Computed values

Ca3 Cu5 Si5 Y6 (#187)
functional: r2SCAN
mass density: 4.03 g/cm3
energy of cohesion: 4.45 eV/atom